First-principles data

According to HSE06 ΔSCF on r2SCAN geometries, an In atom (with a share of the trapped electrons; neighbours O at 2.16, 2.26, 2.28, 2.34 and 2.65 Å; nearest metal Ga at 2.59 Å; 4.85 Å from the defect) at interstitial H (charge -1; as a hydroxyl; nearest metals Zn at 2.3 Å, Ga at 2.5 Å, Ga at 2.5 Å, Zn at 2.6 Å and Zn at 2.8 Å) in amorphous oxide with a metal composition of In:Ga:Zn = 2:1:2 (remark: not checked against measurements; a learned potential made the glass; metals trap two of the electrons, and in HSE06 such forms are almost never as stable as charge +1; without the cell's charged background, about 0.2 eV higher per unit of positive charge) has an In 3d core-level binding energy shift relative to the In average in the defect-free film of -0.19 eV.
According to rev-vdW-DF2, the band of the twist of SiH2 bonded to C and Si (mixed with the rock of CH3 bonded to Si; one mode per cell) at the reacting site after the step SiH3CH3(g) → SiH2CH3* + H* (at the two atoms of one dimer (bare Si and bare Si)) on clean Si(001)-2×1 (2.4 nm² cell) (remark: the product may have lower forms) has an ω_harm of 586 cm⁻¹.
At the r2SCAN on HSE06 geometries level, a defect pair of Si-site P and N-site C in beta-Si3N4 [P63/m, hexagonal] (charge +1, spin 1/2, on the N site with 3 Si at a mean 1.73 Å, about Cs symmetry, nucleus: Si with 4 N at 1.73 to 1.75 Å, 3.4 Å from the atom with the most spin, mean of 2 alike) (remark: the isotropic part lacks core polarization) shows an isotropic hyperfine constant a(²⁹Si) of 2.58 MHz and an anisotropic ²⁹Si hyperfine constant b (A∥ = a + 2b) of -0.50 MHz.
At the DD-r2SCAN level, Mn on Ga's site next to a vacancy of Ga in wurtzite GaN [P63mc] (net spin 2 μB at charge -1 and 3 μB at charge -2) (remark: the spin is unsure; may be a broken-symmetry spin state) shows a trap level Et − Ev (-1/-2) of 2.12 eV and a trap depth Ec − Et (-1/-2) of 1.57 eV.
At the ωB97X-D3(BJ) level, the proton-transfer transition state of the gas-phase ligand exchange NbF5 + (CH3)2NNH2 → Nb(CH3N(CH3)NH)F4 + HF (singlet path) shows an imaginary frequency magnitude of 789 cm⁻¹ and a Σq_Hirshfeld (atoms of reactant 1) of -0.32 e.
According to rev-vdW-DF2, solid W(C11H11)(allyl)(CO)2 (C11H11 has SMILES Cc1ccc(C)[c-]2cccc12) (molecular crystal, space group P21/c, 4 formula units per primitive cell, hypothetical packing copied from the Mo analogue) has a mean W–C bond distance of 2.264 Å, a shortest intermolecular C···H distance of 2.50 Å, a shortest intermolecular O···H distance of 2.29 Å and a shortest intermolecular carbon–carbon contact distance of 3.35 Å.
At the transition-state theory on optB88-vdW//r2SCAN+rVV10 level, the reaction C4H12NOSi* + H* → C4H13NOSi at a full inhibitor layer of bis(dimethylamino)dimethylsilane (bound by SiMe2(NMe2)2 + H* → SiC4H12N* + C2H7N; 3.1 per nm²) on amorphous Ta2O5 with 4.7 OH per nm² (1.27 nm² cell) (remark: r2SCAN+rVV10 missed its lab check on layers' densities and losses; one patch of a glass that a learned potential made; the slab has a lower form) shows a forward activation energy from the Arrhenius equation at 250 °C of 0.49 eV, a log10 of the first-order rate constant of the forward reaction in s⁻¹ at 250 °C of 8.4, a log10 of the back-reaction rate constant in s⁻¹ at 250 °C of 12.7, an Ea,des of the gaseous product at 250 °C (Arrhenius) of 1.62 eV and a log10(k_des/s⁻¹) of the gaseous product at 250 °C of 4.2.
At the rev-vdW-DF2 level, CHC* dissociation to C2* + H* on the IrAl(110) surface exposing both Al and Ir shows a TS C···H distance (bond cleavage) of 1.48 Å, an abs(ν_imag) at the TS, rigid slab of 1112 cm⁻¹, a net Bader charge of the adsorbate at the transition state of -1.19 e and a zero-point energy contribution to the forward activation barrier of -0.13 eV.
At the DFT-LDA level, wurtzite AlN with B on 25% of the cation sites (stress-free, one quasi-random Al36B12N48 cell) (remark: not checked against measurements) shows an a-axis length of 2.956 Å and a lattice constant c of 4.767 Å.
At the RPBE level, a 4-atom Ru cluster on Rh(111) (lowest form found, unreacted with the surface) (remark: the same calculation in r2SCAN+rVV10 missed its lab check) shows an energy gain per atom on clustering of isolated adatoms (positive if clustering is favourable) of 0.77 eV, a reaction energy for cluster(N) → cluster(N−1) + isolated adatom, all adsorbed of 1.27 eV, an energy per metal atom referenced to the bulk phase of the metal of 1.23 eV, a cohesive energy per atom of the adsorbed cluster, including its bonding to the surface, vs. free atoms (positive = bound) of 4.75 eV and an E_frag (2 + 2 atoms, fragments adsorbed) of 1.63 eV.
At the transition-state theory on rev-vdW-DF2//r2SCAN+rVV10 level, tetrakis(dimethylamido)hafnium adsorbed on a full inhibitor layer of aniline (bound by aniline + OH* → C6H6N* + H2O; 4.2 per nm²), less one molecule per cell, on Cu2O(100) model of the Cu native oxide, with 5.6 bridging OH sites per nm² (1.43 nm² cell) (remark: not checked against measurements; with estimated vibrations) shows an Arrhenius Ea for molecular desorption at 250 °C of 0.66 eV, a 150 °C rate constant for desorption as the intact molecule, as log10(k/s⁻¹) of 11.2 and a 250 °C rate constant for desorption as the intact molecule, as log10(k/s⁻¹) of 12.7.
According to PBEsol on r2SCAN geometries, Si replacing Ru at the I1 fault, (0001) plane, in Ru [P63/mmc, hexagonal] (remark: not checked against measurements) has an E_seg at the site nearest the fault plane, negative for binding of -0.205 eV and a ΔE_seg (most favorable site near the fault, negative = segregation favored) of -0.204 eV.
According to HSE06 hybrid DFT, Si-site Hg in alpha-quartz SiO2 [P3221, trigonal] (in its lowest form at each charge) (remark: the supercell may bias an open shell's anisotropy; not checked against measurements) has a (-1/-2) charge transition level above the VBM at -1.5% hydrostatic volume change of 3.776 eV, a (-1/-2) charge transition level above the VBM at +1.5% hydrostatic volume change of 3.757 eV, an ε(-1/-2) − E_VBM at -2% biaxial (001) strain of 3.758 eV, an ε(-1/-2) − E_VBM for the lowest-energy orientation under [100] uniaxial stress at -1% strain of 3.751 eV and an ε(-1/-2) − E_VBM for the lowest-energy orientation under [100] uniaxial stress at +1% strain of 3.740 eV.
According to r2SCAN+rVV10, a 3-atom Rh cluster on monolayer MoTe2 (lowest flat-lying form) has a smallest Rh-Rh separation within the cluster of 2.47 Å, a shortest distance to a surface Te atom of 2.49 Å, a Q_Bader of the cluster of -0.57 e, a Hirshfeld-partitioned net spin moment on the supported cluster of 1.0 μB and a cluster adhesion energy referenced to the unrelaxed gas-phase cluster in its supported shape (positive means bound) of 5.82 eV.
At the ωB97X-D3(BJ) level, gaseous ZnMe(OtBu)⁺ (doublet, cation of: (tert-butoxo)(methyl)zinc) shows a distance from central Zn to ligand C of 1.913 Å, a Zn-O internuclear distance of 1.918 Å and a C-Zn-O bond angle of 178 degrees.
According to ωB97M-V//ωB97X-D3(BJ), the TiClBr + Br⁻ channel of DEA to gaseous TiClBr2 (remark: not checked against measurements) has a 0 K thermochemical threshold energy of 0.36 eV.